Computed values

r2SCAN+rVV10 predicts that cubic SrS(100) on top of tetragonal AgGaS2(101) has an interface separation energy of 0.576 J/m^2, a closest atomic contact across the interface of 2.49 Å and an interfacial dipole of -1.57 eV.

r2SCAN+rVV10 predicts that rock-salt LiF(100) on top of orthorhombic BaSiO3(001) has an interface separation energy of 0.544 J/m^2, a closest atomic contact across the interface of 1.90 Å and an interfacial dipole of 0.518 eV.